Simulation summary

formula & space group & theory & result \\
\hline
C7H6O2S5 & P21 & r2SCAN+rVV10 & effective mass of electrons 7.40 m_e \\
Sc$_{5}$RuIn$_{4}$ & P4/mmm, no. 123 & DFT (r2SCAN) & maximum ρλ over the transport axes 23.0 ×10⁻¹⁶ Ω m²; transport spin polarisation -10 % \\
BaLaAu & Cmcm & DFT (r2SCAN) & La–Au nearest-neighbor distance 3.07 Å; Ba–Au nearest-neighbor distance 3.53 Å \\
Yb$_{5}$Pt$_{3}$ & P6$_{3}$/mcm, no. 193 & DFT (r2SCAN) & average Bader volume of Yb 18.0 Å^3; average Bader volume of Pt 32.8 Å^3 \\